DFT results

Within PBEsol (partly with r2SCAN force constants) + T-matrix and Boltzmann transport, a Ni interstitial (Niᵢ) in α-gallium oxide (charge +2, 2 unpaired electrons, no free-carrier scattering, 1e20 defects/cm³) (remark: the same calculation in r2SCAN missed its lab check on dopants that give free carriers; the defect's scattering is probably a little low; leaves out scattering by the defect's spin or reorientation) is found to have a ⟨τ_ph-def⁻¹⟩ at 1.5 THz (IFC perturbation only) of 5.4 ns⁻¹, a ⟨τ_ph-def⁻¹⟩ at 2 THz (IFC perturbation only) of 19 ns⁻¹, a ⟨τ_ph-def⁻¹⟩ at 3 THz (IFC perturbation only) of 130 ns⁻¹, a ⟨τ_ph-def⁻¹⟩ at 4 THz (IFC perturbation only) of 130 ns⁻¹, a ⟨τ_ph-def⁻¹⟩ at 6 THz (IFC perturbation only) of 110 ns⁻¹ and a ⟨τ_ph-def⁻¹⟩ at 8 THz (IFC perturbation only) of 180 ns⁻¹.
Sn at the Ga position (SnGa) in indium gallium zinc oxide [R3m] (ordered model, charge +1, no free-carrier scattering, 1e20 defects/cm³) was studied in HSE06 (partly with r2SCAN force constants) + T-matrix and Boltzmann transport (remark: the same calculation in r2SCAN missed its lab check on dopants that give free carriers; the defect's scattering is probably a little low; the real, disordered material conducts heat much less well), where its ⟨τ_ph-def⁻¹⟩ at 0.5 THz (IFC perturbation only) equals 0.0026 ns⁻¹ and its ⟨τ_ph-def⁻¹⟩ at 1 THz (IFC perturbation only) equals 0.041 ns⁻¹.